Q: What does DFT (LDA) give for Ti2Ag (space group I4/mmm) (+1.5% uniaxial strain along [110]) (remark: without LO-TO splitting)?
A: The maximum zone-center phonon frequency (no LO-TO splitting) is 303 cm^-1.

Q: What does DFT-PBE give for BiTaO4 (space group I41/a)?
A: The effective mass of electrons is 1.17 m_0.